First-principles data

We ran PBE on monoclinic Fe2CoNiB4 in Pm, monoclinic ((001)-plane biaxial strain: -2%) and found that its longest distance from Fe to its first shell of neighbours is 2.146 Å and its strain normal to the (001) plane is 2.595 %. We ran PBEsol on orthorhombic MnFeNiO4 in Imma, orthorhombic (under an applied pressure of 2.5 GPa) and found that its longest distance from Fe to its first shell of neighbours is 1.890 Å and its change in volume is -1.253 %. When Fe3NiB2 in Fmm2 (+2% biaxial strain in the (001) plane) is calculated with LDA, the longest distance from Fe to its first shell of neighbours is 2.658 Å and the strain normal to the (001) plane is -1.889 %. We ran PBE on monoclinic Fe3Pt3PdNi5 in Pm, monoclinic (uniaxial strain ε = +0.5% along [100]) and found that its longest distance from Fe to its first shell of neighbours is 2.831 Å and its mean transverse strain is -0.158 %.